Compound; Case; Method; Remark; Bond cleavage energy at 0 K [eV]
cleavage of the Zn(CF3)–CF3 bond in gas-phase Zn(CF3)2; -; B2GP-PLYP-D3(BJ)//ωB97X-D3(BJ); not checked against measurements; 2.96
SiH2 + Cl channel of gas-phase SiH2Cl dissociation; -; ωB97M-V//ωB97X-D3(BJ); not checked against measurements; 3.60
gas-phase dissociation GeMe(OMe)3 → GeMe(OMe)2 + OCH3; -; B2GP-PLYP-D3(BJ)//ωB97X-D3(BJ); not checked against measurements; 4.01
gas-phase dissociation NEt → H2CN + CH3; parent molecule: ethylnitrene; CCSD(T)//ωB97X-D3(BJ); not checked against measurements; 0.89
BrO + O channel of gas-phase BrO2 dissociation; -; PBE0-D3(BJ)//ωB97X-D3(BJ); not checked against measurements; 2.05
the gas-phase dissociation GeF4(PH3) → GeF3(PH3) + F; -; PBE0-D3(BJ)//ωB97X-D3(BJ); not checked against measurements; 4.88
cleavage of the Co(NO)(PF3)–CO bond in gas-phase Co(CO)(NO)(PF3); -; B2GP-PLYP-D3(BJ)//ωB97X-D3(BJ); not checked against measurements; 1.59
gas-phase dissociation Te(NMe2)2 → Te(NMe2) + NMe2; -; r2SCAN-D4//ωB97X-D3(BJ); not checked against measurements; 1.47
TiF + F channel of gas-phase TiF2 dissociation; -; ωB97M-V//ωB97X-D3(BJ); not checked against measurements; 6.39
Mo(CO)2 + H channel of gas-phase MoH(CO)2 dissociation; -; ωB97M-V//ωB97X-D3(BJ); "not checked against measurements; a ground state's spin is unsure"; 2.85
gas-phase dissociation CH2SiMe3 → CH3Si(CH2)CH3 + CH3; parent molecule: trimethylsilylmethyl radical; r2SCAN-D4//ωB97X-D3(BJ); not checked against measurements; 2.28
cleavage of the As(SH)–SH bond in gas-phase As(SH)2; -; r2SCAN-D4//ωB97X-D3(BJ); not checked against measurements; 2.56
gas-phase dissociation HMe-amd → CH3NCCH3 + NHMe; parent molecule: N,N'-dimethylacetamidine; PBE0-D3(BJ)//ωB97X-D3(BJ); not checked against measurements; 3.82
Zr(NH2)3 + Cl channel of gas-phase ZrCl(NH2)3 dissociation; -; ωB97M-V//ωB97X-D3(BJ); not checked against measurements; 5.25
CoS + S channel of gas-phase CoS2 dissociation; -; PBE0-D3(BJ)//ωB97X-D3(BJ); "not checked against measurements; a ground state's spin is unsure"; 2.71
gas-phase dissociation BBr3(NCMe) → BBr2(NCMe) + Br; NCMe: acetonitrile; ωB97M-V//ωB97X-D3(BJ); not checked against measurements; 2.89